{"compound": "HfN2Zr", "space_group": "P4/mmm", "method": "G₀W₀@r²SCAN", "G0W0 electron lifetime at 2 eV [fs]": 7.5, "mean free path for inelastic scattering of 2 eV electrons at the G0W0 level [nm]": 6.8, "mean free path for inelastic scattering of 5 eV electrons at the G0W0 level [nm]": 1.3, "G0W0 hole lifetime at 2 eV [fs]": 7.0, "hole λ_inel (2 eV, G₀W₀) [nm]": 6.8}
{"compound": "AgIn3", "space_group": "Pm-3m", "system": "start: r²SCAN", "method": "G₀W₀@r²SCAN", "G0W0 electron lifetime at 2 eV [fs]": 14.2, "mean free path for inelastic scattering of 2 eV electrons at the G0W0 level [nm]": 20.1, "G0W0 hole lifetime at 2 eV [fs]": 10.3, "hole λ_inel (2 eV, G₀W₀) [nm]": 13.1, "mean free path for inelastic scattering of 5 eV electrons at the G0W0 level [nm]": 4.2}
{"compound": "PdSe6Ta2", "space_group": "C2/m", "method": "G₀W₀@r²SCAN", "G0W0 electron lifetime at 2 eV [fs]": 6.3, "mean free path for inelastic scattering of 2 eV electrons at the G0W0 level [nm]": 1.8, "mean free path for inelastic scattering of 5 eV electrons at the G0W0 level [nm]": 0.7, "G0W0 hole lifetime at 2 eV [fs]": 9.2, "hole λ_inel (2 eV, G₀W₀) [nm]": 2.1}
{"compound": "Se2Te2Y3", "space_group": "C2/m", "system": "start: r²SCAN", "method": "G₀W₀@r²SCAN", "G0W0 electron lifetime at 2 eV [fs]": 3.4, "mean free path for inelastic scattering of 2 eV electrons at the G0W0 level [nm]": 1.2, "G0W0 hole lifetime at 2 eV [fs]": 15.5, "hole λ_inel (2 eV, G₀W₀) [nm]": 4.1, "mean free path for inelastic scattering of 5 eV electrons at the G0W0 level [nm]": 0.7}